We ran ensemble Monte Carlo (on r2SCAN's valleys corrected by HSE06) on zircon-type ScAsO$_4$ and found that its electron v$_{avg}$ from x = 0 to 50 nm under an applied field of 300 kV/cm is 1.03 10⁷ cm/s and its electron drift velocity under an applied field of 300 kV/cm is 1.05 10⁷ cm/s. We ran ensemble Monte Carlo (on r2SCAN's valleys corrected by HSE06) on CaAl$_2$O$_4$ (space group Fd$\bar{3}$m) (bands: hse06, direction: fastest, kelvin: 300, field: 300, length: 50) and found that its electron v$_{avg}$ from x = 0 to 50 nm under an applied field of 300 kV/cm is 1.53 10⁷ cm/s and its MC-simulated electron mobility μ$_n$ along the applied field is 250 cm² V⁻¹ s⁻¹.